DFT-r2SCAN gives Cl6CsTaTl in P3m1 (+3% biaxial strain in (0001), no Poisson relaxation) a density of states within about 0.2 eV of the Fermi level of 1.190 states/eV per atom, an energy relative to the unstrained cell of 5.366 meV/atom and a mean in-plane stress, positive in tension of 1.031 GPa.

r2SCAN+SOC predicts that AgPdSn4 in P4/mmm has a density of states within about 0.2 eV of the Fermi level of 0.368 states/eV per atom.

optPBE-vdW predicts that gamma-N3Nb4 in I4/mmm has a density of states within about 0.2 eV of the Fermi level of 0.402 states/eV per atom.

r2SCAN+rVV10 gives a 2D form of MoNbS4 a density of states within about 0.2 eV of the Fermi level of 0.439 states/eV per atom.